Computed values

HISS predicts that a hexagonal FeZrSb(11-20) slab in P63mc, no. 186 (10.8 Å film) has a magnetic moment of 0.8 μB per atom.